{"compound": "Nb(CH3)3Cl2 + HI → Nb(CH3)3ClI + HCl (gas-phase protonolysis)", "method": "CCSD(T)//ωB97X-D3(BJ)", "remark": "the same calculation in ωB97M-V missed its lab check on activation energies; its basis overbinds saddles with such heavy atoms, so the barrier is probably too low", "enthalpy barrier at 298 K with respect to the free reactants on the singlet potential energy surface [kJ/mol]": 47.1}
{"compound": "gas-phase abstraction by O from Sb(N(CH3)2)3, giving Sb(CH3NCH2)(N(CH3)2)2 + OH", "method": "r²SCAN-D4//ωB97X-D3(BJ)", "remark": "the same calculation in ωB97M-V missed its lab check on activation energies; the saddle lies below the separated products", "enthalpic barrier at 298 K from infinitely separated reactants along the triplet reaction path [kJ/mol]": -189.2}